DFT (PBEsol) run on tetragonal TbTi2Ga4 (space group I4/mmm), (101) face, 8.4 Å thin film finished: γ_surf = 1.51 J/m2
HSEsol run on hexagonal Ca3Pt2In3 (space group P-62m), (10-10) face, 6.4 Å thin film finished: calculated bandgap = 0.00 eV
r2SCAN meta-GGA run on tetragonal ScPt2Si2 (space group P4/nmm), (100) face, 7.7 Å thin film finished: γ_surf = 1.62 J/m2
DFT (PBEsol) run on cubic Mg3CdSe4 (space group P-43m), substitutional Zn impurity at the Cd site (Zn_Cd), substituted fraction x = 1/8 finished: ΔE_sub = -0.11 eV
DFT (PBEsol) run on MgNiO3 (space group R-3), neutral O vacancy, 40-atom cell, from the pure elements finished: defect formation energy = 2.52 eV
HSE06 hybrid DFT run on rhombohedral CsEuS2 (space group R-3m) finished: magnetic moment per atom = 1.50 μB/atom
DFT (PBEsol) run on Nb6Mo5Co (space group Immm) finished: DOS near EF (about ±0.4 eV) = 0.680 states/eV per atom, modulus of rigidity (Hill average) = 92.19 GPa, polycrystalline Young's modulus (Hill) = 243.8 GPa, Voigt-Reuss-Hill Poisson ratio ν_VRH = 0.322, longitudinal sound speed in the polycrystalline material = 6.071 km s⁻¹, shear sound speed (polycrystalline) = 3.110 km s⁻¹
r2SCAN meta-GGA run on hexagonal MgMoN2 (space group P6_3/mmc), substitutional Te impurity at the Mo site (Te_Mo), substituted fraction x = 1/8 finished: ΔE_sub = 8.47 eV
HSE12s run on tetragonal IrRh6Zn (space group P4/mmm), substitutional Ag impurity at the Rh site (Ag_Rh) (next to 4 Ir and 8 Rh), substituted fraction x = 1/24 finished: DOS near EF (about ±0.4 eV) = 0.610 states/eV per atom
DFT-LDA run on Ag (space group Fm-3m), (311) surface, 4.9 Å film (remark: doubtful: it includes the strain energy of another functional's geometry) finished: γ_surf = 1.31 J/m2; vs measured: Ag (Fm-3m): mean surface energy 1.14 J/m²
r2SCAN meta-GGA run on tetragonal MgCu2SiS4 (space group I-42m) finished: unit-cell edge length a = 5.392 angstrom, unit-cell edge length c = 10.23 angstrom, ρ = 3.438 g/cm³, mean NN distance = 2.222 angstrom, separation of the closest pair of atoms = 2.144 angstrom; vs measured: MgCu2SiS4 (orthorhombic, Pmn21): density 3.392 g/cm³ (from X-ray cell)
HSE06 hybrid DFT run on rhombohedral Sb2Se2Te (space group R3m), substitutional Au impurity at the Sb site (Au_Sb) (next to 6 Se), substituted fraction x = 1/14 finished: calculated widest gap in the density of states around EF = 0.622 eV, calculated energy separation between the highest filled and lowest empty states = 0.000 eV
PET-OMAD-S (machine-learned potential) run on monoclinic La6C2N (space group C2/m) finished: K0 = 54 GPa
HISS+SOC run on orthorhombic Pb2HgF6 (space group Immm) (remark: doubtful) finished: harmonic mean of the directional hole effective masses = 4.182 m_0
SevenNet-0 (machine-learned potential) run on cubic Fe2NiGa (space group F-43m) finished: modulus of rigidity (Hill average) = 38.01 GPa, polycrystalline Young's modulus (Hill) = 104.9 GPa, elastic stiffness c11 = 163.0 GPa, elastic stiffness c12 = 137.5 GPa, elastic stiffness c44 = 75.86 GPa, Voigt-Reuss-Hill Poisson ratio ν_VRH = 0.380
r2SCAN meta-GGA run on orthorhombic strontium scandate (SrSc2O4) (space group Cmcm), substitutional Bi impurity at the Sc site (Bi_Sc), substituted fraction x = 1/12 finished: ΔE_sub = 7.16 eV
DFT (PBEsol) run on SnTeS4, neutral Te-on-S antisite defect (Te_S) (next to 1 Sn and 2 Te) in a sheet, 36-atom cell, μi = μi(pure element) finished: defect formation energy = 0.37 eV
DFT (PBEsol) run on B2 LaAg, (110) face, 8.0 Å thin film finished: γ_surf = 0.88 J/m2
HSE06 hybrid DFT run on orthorhombic Co6Ga5Al (space group Cmmm) finished: calculated bandgap = 0.00 eV
r²SCAN+rVV10 run on triclinic Cs4FeO3 (space group P-1), substitutional Au impurity at the Fe site (Au_Fe), substituted fraction x = 1/4 (remark: doubtful: it includes the strain energy of another functional's geometry) finished: ΔE_sub = 2.26 eV
HSE06 hybrid DFT run on AuCu2Sn4, (0001) film, about 9 Å thick (on the ordered crystal's own axes), with Pb for the outermost Sn finished: DOS near EF (about ±0.2 eV) = 0.353 states/eV per atom
v2-sregTM run on HfMnIr2 (space group Fm-3m), (110) surface, 8.9 Å film finished: WF = 4.60 eV
HSE06 hybrid DFT run on hexagonal Pt2B (space group P6_3/mmc), substitutional Co impurity at the Pt site (Co_Pt), substituted fraction x = 1/16 finished: DOS near EF (about ±0.4 eV) = 0.329 states/eV per atom, spin polarization near the Fermi level = -0.72 %, maximum atom-resolved spin moment = 2.599 Bohr magnetons
HSE06 hybrid DFT run on monoclinic Pb4CdTe5 (space group C2/m), (100) face, 7.7 Å thin film finished: mean NN distance = 2.922 angstrom, geometric slab thickness excluding atomic radii = 7.097 angstrom, separation of the closest pair of atoms = 2.824 angstrom